DFT results

N13 Y11 [P4/mmm, #123] by DFT (r2SCAN) → net magnetic moment μ 0.00 μB per atom